Task: estimate the r2SCAN result for orthorhombic iron nickel silicide (FeNiSi) (#62).
Answer: V/N 11.4 Å3/atom